First-principles data

rev-vdW-DF2 gives InPdCa4(001) in #15 (11.2 Å film) (remark: doubtful: it includes the strain energy of another functional's geometry) a specific surface energy of 0.72 J/m^2.
hybrid DFT (HSE06) predicts that La3P2S(11-20) in #164 (10.5 Å film) (remark: doubtful: it includes the strain energy of another functional's geometry) has a specific surface energy of 1.21 J/m^2.
BLYP gives MoVNb2(110) in #225 (8.9 Å film) (remark: doubtful: it includes the strain energy of another functional's geometry) a specific surface energy of 1.89 J/m^2.
hybrid DFT (HSE06) predicts that Ni3Ti3Ge2Si(10-10) in #189 (21.3 Å film) (remark: doubtful: it includes the strain energy of another functional's geometry) has a specific surface energy of 2.41 J/m^2.
BLYP gives TiAl3-type Pd3V(100) (5.7 Å film) (remark: not the ground state; doubtful) a specific surface energy of 1.34 J/m^2.
r2SCAN+D3(BJ)+SOC gives ScLaSe2(11-20) in #166 (4.0 Å film) (remark: doubtful: it includes the strain energy of another functional's geometry) a specific surface energy of 1.02 J/m^2.
hybrid DFT (HSE06) gives Heusler InAu2Y(110) (9.7 Å film) (remark: doubtful: it includes the strain energy of another functional's geometry) a specific surface energy of 1.04 J/m^2.
PET-MAD-S 1.6 (machine-learned potential) predicts that GaPtSc(010) in #62 (4.3 Å film) has a specific surface energy of 1.63 J/m^2.
DFT (PBEsol) predicts that the (001) surface of WRu12 in Im-3 (3.6 Å film) has a specific surface energy of 2.98 J/m^2.
DFT (LDA) predicts that Cd3PbS4(010) in #8 (6.3 Å film) (remark: doubtful: it includes the strain energy of another functional's geometry) has a specific surface energy of 0.42 J/m^2.
PBEsol+D3(BJ) predicts that SrBaCl4(11-20) in #166 (7.5 Å film) (remark: doubtful: it includes the strain energy of another functional's geometry) has a specific surface energy of 0.49 J/m^2.
HSEsol predicts that Rh2EuGe2(100) in #139 (6.2 Å film) (remark: doubtful: it includes the strain energy of another functional's geometry) has a specific surface energy of 1.63 J/m^2.